Simulation summary

MnRe3Ga4Si4 (I4mm)
functional: HISS
ReGaSi–MnGaSi mixing energy (P4/nmm endmembers as reference): 3.545 meV per atom